With DFT-HSE06, we obtain for interstitial H (charge 0; as H on metal; nearest metals Ga at 1.8 Å, Ga at 2.5 Å, Zn at 2.7 Å, Zn at 3.1 Å and Zn at 3.3 Å) in amorphous oxide with a metal composition of In:Ga:Zn = 1:3:6 (remark: not checked against measurements; a learned potential made the glass) an energy above the mean of the adjacent charge states, positive if this form is never stable, only the hydride counted at -1 of 2.27 eV.

With r2SCAN ΔSCF on r2SCAN+rVV10 geometries, we obtain for a Si atom (bonded to H and 3 N, and to O of the surface) of intact adsorbed SiH(NMe2)3 on clean (-111)-oriented monoclinic HfO2 surface (adsorbed at an areal density of 0.76/nm²) (remark: not checked against measurements) a Si 2p3/2 XPS binding-energy shift relative to Si bonded to H and 3 N in SiH(NMe2)3 vapour of 0.78 eV, an initial-state part of the Si 2p3/2 shift (relative to Si bonded to H and 3 N in gaseous SiH(NMe2)3) of 2.22 eV and a final-state (screening) part of the Si 2p3/2 shift (relative to Si bonded to H and 3 N in gaseous SiH(NMe2)3) of -1.44 eV.

Calculations on an O atom (bonded to 3 In; 3.04 Å from the defect) at an O vacancy holding one H (charge -1; as H on metal; the missing O was bonded to 3 In and 1 Zn; nearest metals In at 1.8 Å, In at 2.3 Å, Zn at 2.7 Å, In at 3.7 Å and In at 3.8 Å) in amorphous indium-zinc oxide (2:1 In:Zn) with DFT-r2SCAN (remark: not checked against measurements; a learned potential made the glass; it may ionize in a larger cell; metals trap two of the electrons, and in HSE06 such forms are almost never as stable as charge +1; without the cell's charged background, about 0.2 eV higher per unit of positive charge; with the core hole its sign may differ) yield an O 1s binding energy shift without final-state effects, relative to the O average in the defect-free film of -0.32 eV and an initial-state oxygen 1s core-electron binding energy minus that of the same atom without the defect of -0.19 eV.

With r2SCAN-D4 on a saddle from the learned potential OrbMol-v2, we obtain for the gas-phase oxidative addition Ir(EtCp)(CO) + NH3 → IrH(EtCp)(NH2)(CO) (remark: not checked against measurements; DFT didn't confirm this saddle; strong spin-orbit coupling is left out) an E(TS) − E(separated reactants), triplet path of 129.2 kJ mol⁻¹.

With HISS, we obtain for a v_{Ga} center in GaSb (N↑ − N↓ equivalent to 1 μB at q = -2 and 0 μB at q = -3) (remark: this method missed its lab check) an ε(2-/3-) − Ev of 0.57 eV and an Ec − ε(2-/3-) of 0.51 eV.

With DFT-r2SCAN, we obtain for interstitial H near the interface of SiO2 on Si(111) (0.1 Å into the amorphous SiO2 from interface 1, bonded to 2 Si at charge +1, bonded to 1 Si at charge -1, Fermi level at the VBM of Si, against H2 molecules) (remark: one site in one model; its rebonding leaves an atom further out short of a bond; not checked against measurements) a defect formation energy in charge state -1 of 1.28 eV.

With collision theory for hard spheres 5 Å across, we obtain for the exchange reaction IrCl3(g) + AlH(CH3)2(g) → IrHCl2(g) + Al(CH3)2Cl(g) (remark: not checked against measurements; no saddle was found, and the real rate may be far lower; one step's saddle wasn't found in DFT) an upper bound on log10 k_HPL at 100 °C (k in cm³/molecule/s) of -9.5, an upper bound on log10 k_HPL at 200 °C (k in cm³/molecule/s) of -9.4, an upper bound on log10 k_HPL at 300 °C (k in cm³/molecule/s) of -9.4 and an upper bound on log10 k_HPL at 400 °C (k in cm³/molecule/s) of -9.4.

With RPBE//rev-vdW-DF2, we obtain for the reaction 3/2 [Al(N(CH3)2)3]2(g) + Ni(CH2CHCH2)Cp(g) → NiAl(s) + Al(N(CH3)2)2Cp(g) + Al(CH2CHCH2)(N(CH3)2)2(g) + 5 CH3NCH2(g) + 5/2 H2(g) (remark: this method missed its lab check, putting depositions too far uphill) a reaction energy without zero-point or thermal corrections of 5.52 eV, a reaction free energy at 200 °C with each gas at 1 bar of -1.05 eV, a reaction free energy at 300 °C with each gas at 1 bar of -2.22 eV and a reaction free energy at 400 °C with each gas at 1 bar of -3.39 eV.

With HSE06 on r2SCAN geometries, we obtain for an In atom (bonded to 6 O; 2.92 Å from the defect) at interstitial H (charge +1; as a hydroxyl; nearest metals Zn at 2.4 Å, Zn at 2.4 Å, In at 2.6 Å, Ga at 2.7 Å and In at 2.9 Å) in amorphous oxide with a metal composition of In:Ga:Zn = 5:1:6 (remark: such values missed their lab check, which had only other elements; a learned potential made the glass; the sign means little, as η is near 1) an indium-115 quadrupolar coupling C_Q of 134 MHz.

With HSE06 at r2SCAN's lattice, we obtain for F_{O}–N_{O} in bixbyite Sc2O3 (C1 geometry, q = -1) an average N–Sc bond length over 3 bonds to the defect N of 2.062 Å and an average F–Sc bond length over 2 bonds to the defect F of 2.138 Å.

Calculations on Sc-terminated ScSi(010) with one Si atom replaced by Sc at a depth of 2.1 Å (b > a > c, Sc off-site after relaxation) with rev-vdW-DF2 (remark: this method missed its lab check on pure metals; a host atom moved far off its site) yield an E_sub (Sc replacing Si, solid Sc and Si as references) of 2.94 eV.

Calculations on the H3PO4-assisted Ge-Si hydrolysis step in aqueous etching of SiGe (modeled by the Ge(SiH3)2(OH)-SiH3 cluster) (direct mechanism with no adduct intermediate, 3 additional explicit waters, etchant concentration 1 mol/L) with ωB97M-V/SMD//B3LYP-D4 (remark: this method missed its lab check) yield a Gibbs energy change ΔG for forming the prereaction complex from the separated reactants at 25 °C of 20.4 kJ mol⁻¹, a ΔG‡ relative to separated reactants (Ge–O forming, Ge–Si breaking, 2 H transfers, 25 °C) of 174.2 kJ mol⁻¹ and a relative Gibbs energy of the post-reaction complex (25 °C, separated reactants as zero) of 3.2 kJ mol⁻¹.

With optB88-vdW//rev-vdW-DF2, we obtain for the reaction CH3C(CH2)N* → CH2C(CH2)N* + H* on Ni/Si-terminated NiSi(010) (axes b < a < c) (remark: the same calculation in rev-vdW-DF2 missed its lab check) an intrinsic activation energy of the surface step, from the adsorbed reactant of 0.77 eV.

With DFT-r2SCAN, we obtain for an extra In atom in amorphous In2O3 (charge +3, mean over cells' lowest sites) (remark: a learned potential made the glass) a Bader charge of In of 1.93 e and a spin moment of the whole cell (N↑ − N↓) of 0.0 μ_B.

Calculations on Mg_{Al}–Zn_{Al} in AlN (energetically preferred configuration in each charge state) with DFT-r2SCAN (remark: not checked against measurements) yield a lowest eigenvalue of the elastic dipole tensor in charge state 0 (positive for lattice expansion) of 6.5 eV, a middle principal value of the elastic dipole tensor Pij at q = 0 (positive = expands the crystal) of 10.2 eV and a highest principal component of the elastic dipole tensor, P_max (charge state 0, positive for expansion of the host) of 15.2 eV.

With HSE06 on r2SCAN+rVV10 geometries, we obtain for ZB ZnO containing indium dopants on 8.33% of cation sites and compensating cation vacancies at a site fraction of 4.17% (fully relaxed, single Zn42In4O48 SQS) (remark: not checked against measurements) a ΔE_VBM with respect to the wurtzite phase (aligned at anion sites) of -0.01 eV and a LUMO level relative to the wurtzite phase's LUMO, aligned at the anions of -0.14 eV.